DFT results

| compound | system | method | remark | result |
|---|---|---|---|---|
| dangling bond on an N atom bonded to three Ga, near the SiO₂–GaN(11̄00) interface | 1.0 Å deep in GaN, measured from interface 1 | HISS | one site in one model; the same calculation in HSE06 failed its lab check on Si and SiC | energy of the 0/-1 transition level relative to the valence-band edge of GaN 1.90 eV |
| Ga vacancy near the interface of Al2O3 on GaN(0001) | 6.1 Å into the GaN from interface 1 (Ga-face (0001) GaN against Al₂O₃), site bonded to 4 N | TASK | one site in one model; the same calculation in HSE06 missed its lab check | energy of the 0/-1 transition level relative to the valence-band edge of GaN 0.93 eV; energy of the -1/-2 transition level relative to the valence-band edge of GaN 1.34 eV; energy of the -2/-3 transition level relative to the valence-band edge of GaN 1.75 eV |